Calculated properties

r²SCAN predicts that a Ga–C defect pair (Ga(Si)–C(i)) in 4H-carborundum (space group P6_3mc) (4H, q = 0, Cs symmetry) has a length of the defect's C-C bond of 1.285 angstrom and a total spin moment m_spin of 1 μB.